Computed values

Within r²SCAN, KAlTe2 (I4/mcm) is found to have a bulk modulus B of 21 GPa.